LaTe2S, sheet / r2SCAN / density of states within about 0.4 eV of the Fermi energy: 0.163 states/eV per atom
RaF2 in Fm-3m, (111) surface, 11.0 Å film / HISS / E_vac − E_VBM: 9.19 eV
monoclinic ZrPt2S2Se4 in Cm, sheet, thickness of 4 layers / r2SCAN+rVV10 (remark: doubtful) / EA: 5.00 eV
orthorhombic CsRbAuP in Amm2, neutral Au-on-Cs antisite (Au_Cs), 32-atom host supercell, chemical potentials taken from the elemental phases / SCAN+rVV10 (remark: doubtful: it includes the strain energy of another functional's geometry) / E_f: 0.63 eV
(10-10)-oriented hexagonal La3MnGa3Ge2 surface in P-62m, film 18.7 angstroms in thickness / HSE06 (remark: not the ground state; doubtful) / work function φ: 2.63 eV
Ti2CoAl in Cm / PBEsol / a: 4.931 Å / unit-cell edge length b: 2.846 Å / c lattice constant: 8.466 Å
Ta4Mo3 in R-3m, neutral Ta-on-Mo antisite (next to 1 Mo and 7 Ta), 28-atom cell, Mo-rich / r2SCAN / E_f: 0.80 eV
SnSeTe, sheet / r2SCAN+rVV10 / work function φ: 5.61 eV
monoclinic Ta2Nb3C4 in C2/m, neutral Nb-on-Ta antisite (Nb_Ta), 27-atom host supercell, chemical potentials taken from the elemental phases / r2SCAN / E_f: -0.05 eV
orthorhombic KPdH in Cmcm / r2SCAN / atomic volume: 22.1 Å^3/atom
(101)-oriented body-centered tetragonal Sn surface in I4/mmm, film 10.3 angstroms in thickness / r2SCAN / surface energy: 0.35 J/m2; vs lab value: Sn (phase not stated): mean surface energy = 0.685 J/m² (at high temperature, zero creep)
In2PAs in Pmn21, (110) surface, 8.2 Å film / HSE06 / E_vac − E_VBM: 5.17 eV